r²SCAN predicts that V_O in low-density a-InGaZnO4 (4.75 g/cm³) (average of O sites with first-shell composition In1Zn3) (remark: a learned potential made the glass; not checked against measurements) has an energy referenced to the average over O sites, charge +2 of -0.29 eV.

r²SCAN gives interstitial H in amorphous In-Zn-O with an In/Zn atomic ratio of 2/1 (avg. over O positions bonded to 4 Zn) (remark: a learned potential made the glass; not checked against measurements) an energy referenced to the average over O sites, charge +1 of -0.13 eV.